DFT-r2SCAN run on Ca2HfGeO6 (space group P2_1/c, no. 14), temperature: 300, carriers: electrons, doping: 19 finished: longitudinal elastic constant supplied to AMSET = 331 GPa